Calculated properties

| Crystal | Space group | Case | Method | Remark | Result |
|---|---|---|---|---|---|
| β-trisilicon tetranitride | - | diffusion of interstitial Ag, +1 charge state | r²SCAN | this method missed its lab check | migration energy along the [0 0 1] direction 0.07 eV |
| Ca2GeSiN4 | I-4 | Sb on Ge's site | r²SCAN with HSE06 band edges | further charges may be stable | trap level Et − Ev (+/-) 3.08 eV; trap depth Ec − Et (+/-) 1.93 eV |
| orthorhombic ordered InAs₀.₇₅P₀.₂₅ | Pmm2, No. 25 | vacancy on the As sublattice, growth environment most conducive to this defect, lattice site 1c (0.5, 0, 0.25) | r²SCAN+rVV10 with HSE06 band edges | - | formation energy at the VBM for charge state +3 1.72 eV; formation energy at the VBM for charge state +2 1.93 eV; formation energy at the VBM for charge state +1 1.74 eV; formation energy at the VBM for charge state -1 2.76 eV; formation energy at the VBM for charge state -2 4.10 eV |
| (103) T′-neodymium copper oxide surface | I4/mmm, No. 139 | terminated by a half-occupied layer of O over O and Nd | r²SCAN | - | outward relaxation of surface O atoms relative to the slab center -0.43 Å |